{"compound": "(101)-oriented alpha-cristobalite SiO2 with 4.9 Q3 Si-OH surface sites per nm²", "system": "band of the torsion of OH bonded to Si (mixed with the rock of CH3 bonded to N; one mode per cell) at the reacting site after the step Hf-O-H* + Zr(NMe2)4 → Hf-O-Zr(NMe2)3* + HNMe2 (earlier: HfCl4 binds at O-H and loses Cl as HCl, then H2O replaces the grafted group's Cl with OH, releasing HCl (three times)), 1.6 nm² cell", "method": "r2SCAN+rVV10", "remark": "not checked against measurements; the product may have lower forms", "infrared band strength per cell for out-of-plane polarisation [km/mol]": 0.1}
{"compound": "uncovered (110) face of molybdenum", "system": "band of the symmetric Mo-O stretch of O bonded to C and two Mo (mixed with the symmetric Mo-C stretch of C bonded to three Mo, O and W; one mode per cell) at the reacting site after the step W(CO)6 → W(CO)5* + CO*, 1.1 nm² cell", "method": "r2SCAN+rVV10", "remark": "not checked against measurements; the product may have lower forms", "infrared band strength per cell for out-of-plane polarisation [km/mol]": 0.1}
{"compound": "hydroxylated (-111)-oriented monoclinic HfO2 surface with 2.3 × 10¹⁴ terminal and 2.3 × 10¹⁴ bridging OH per cm²", "system": "band of the C-F stretch of CF bonded to C and two F (one mode per cell) at the reacting site after the step OH* + CF3COOH → O2CCF3* + H2O, 1.3 nm² cell", "method": "rev-vdW-DF2", "remark": "not checked against measurements; the product may have lower forms", "infrared band strength per cell for out-of-plane polarisation [km/mol]": 36}
{"compound": "surface-hydroxylated α-Al2O3(0001) with bridge-bonded OH at an areal density of 15.3 nm⁻²", "system": "band of the bend of CH bonded to two C (the 9th highest in wavenumber of 9 such; one mode per cell) at the reacting site after the step O-H* + SiPh(OMe)3 → O-SiPh(OMe)2* + MeOH, 1.4 nm² cell", "method": "r2SCAN+rVV10", "remark": "not checked against measurements; the product may have lower forms", "infrared band strength per cell for out-of-plane polarisation [km/mol]": 38}
{"compound": "uncovered (0001) face of ruthenium", "system": "band of the C-C stretch of CH bonded to two C and Ru (mixed with the bend of CH bonded to two C and Ru; the 3rd highest in wavenumber of 3 such; one mode per cell) at the reacting site before the step C5H5* → C5H4* + H* (earlier: Cp is adsorbed alone), 1.0 nm² cell", "method": "GGA-PBEsol", "remark": "not checked against measurements", "infrared band strength per cell for out-of-plane polarisation [km/mol]": 0.0}
{"compound": "β-Si3N4(0001) with 6.0 NH2/nm² and 6.0 NH/nm²", "system": "band of the wag of NH2 bonded to two Si (mixed with the twist of NH2 bonded to two Si; one mode per cell) at the reacting site before the step N-MoCl4* + NH3 → N-MoCl3(NH2)* + HCl (earlier: MoCl5 binds at N-H and loses Cl as HCl; one surface proton had also moved), 1.5 nm² cell", "method": "GGA-PBEsol", "remark": "not checked against measurements", "infrared band strength per cell for out-of-plane polarisation [km/mol]": 12}
{"compound": "uncovered (110) face of tantalum", "system": "band of the skeletal bend at CH bonded to two C and Ru (mixed with the skeletal bend at Ru bonded to five C and four Ta; bend of CH bonded to two C and Ru; the higher in wavenumber of 2 such; 2 modes per cell) at the reacting site after the step RuCp2 → Ru(C5H5)* + C5H5*, 1.2 nm² cell", "method": "rev-vdW-DF2", "remark": "not checked against measurements; the product may have lower forms", "infrared band strength per cell for out-of-plane polarisation [km/mol]": 0.0}
{"compound": "uncovered (111) face of rhodium", "system": "band of the antisymmetric Mo-O stretch of O bonded to Mo and Rh (one mode per cell) at the reacting site after the step MoO2Cl2 → MoO2Cl* + Cl*, 1.0 nm² cell", "method": "rev-vdW-DF2", "remark": "not checked against measurements; the product may have lower forms", "infrared band strength per cell for out-of-plane polarisation [km/mol]": 0.0}
{"compound": "otherwise hydrogen-terminated Si(110) surface", "system": "band of the umbrella of SnH3 bonded to Si (one mode per cell) at the reacting site after the step SnH4(g) → SnH3* + H* (at two bonded surface atoms (bare Si and bare Si)), 1.3 nm² cell", "method": "GGA-PBEsol", "remark": "not checked against measurements; the product may have lower forms", "infrared band strength per cell for out-of-plane polarisation [km/mol]": 95}
{"compound": "a-InGaZnO4 (6.9 OH/nm²)", "system": "band of the bend of OH bonded to two Zn (one mode per cell) at the reacting site before the step O-H* + HfCl4 → O-HfCl3* + HCl, 1.2 nm² cell", "method": "GGA-PBEsol", "remark": "not checked against measurements; one small patch, and a learned potential made the glass", "infrared band strength per cell for out-of-plane polarisation [km/mol]": 0.7}
{"compound": "pristine Ge(100) in the p(2×2) asymmetric-dimer structure", "system": "band of the Mo-Ge stretch of Ge bonded to three Ge and Mo (mixed with the motion of the slab's own bonds; one mode per cell) at the reacting site after the step MoO2Cl* → MoO2* + Cl* (earlier: MoO2Cl2 dissociates at its bond to Cl), 1.3 nm² cell", "method": "r2SCAN+rVV10", "remark": "not checked against measurements; the product may have lower forms", "infrared band strength per cell for out-of-plane polarisation [km/mol]": 0.0}
{"compound": "(0001)-oriented hexagonal La2O3 with a hydroxylated surface (OH coverage: 10.0 nm⁻²)", "system": "band of the rock of CH3 bonded to Si (mixed with the antisymmetric Si-C stretch of CH3 bonded to Si; the lower in wavenumber of 2 such; 2 modes per cell) at the reacting site after the step O-H* + SiMe3(NMe2) → O-SiMe3* + HNMe2, 1.2 nm² cell", "method": "GGA-PBEsol", "remark": "not checked against measurements; one of several forms of this termination; the product may have lower forms; rough, from few k-points", "total in-plane IR intensity per cell (both components added) [km/mol]": 73}
{"compound": "uncovered (111) face of iridium", "system": "band of the symmetric C-H stretch of CH2 bonded to C and Ir (one mode per cell) at the reacting site after the step Pt(MeCp)Me3 → C9H15Pt* + H* (Pt(MeCp)Me3 dissociates at a C-H bond of the ring's methyl), 1.0 nm² cell", "method": "r2SCAN+rVV10", "remark": "not checked against measurements; the product may have lower forms", "infrared band strength per cell for out-of-plane polarisation [km/mol]": 1.3}
{"compound": "uncovered (100) face of copper", "system": "band of the symmetric N-C stretch of CH3 bonded to N (one mode per cell) at the reacting site after the step SiMe3(NMe2) → SiMe3* + NMe2*, 1.0 nm² cell", "method": "GGA-PBEsol", "remark": "not checked against measurements; the product may have lower forms", "infrared band strength per cell for out-of-plane polarisation [km/mol]": 8.4}